First-principles data

Q: What does SG4 give for tetragonal B4InN5 (I-4m2) (remark: doubtful)?
A: The directional harmonic mean hole mass ⟨1/mh*⟩⁻¹ is 0.913 mₑ.

Task: estimate the DFT-r2SCAN result for orthorhombic AlHg2KS4 (I222).
Answer: directional harmonic mean hole mass ⟨1/mh*⟩⁻¹ 1.401 mₑ